Computed values

* lanthanum lutetium tantalum oxide LaLuTa2O8 (space group C2): LDA (remark: doubtful: it includes the strain energy of another functional's geometry) energy of mixing from LuTaO4 and LaTaO4 in the C2/c structure 19.99 meV/atom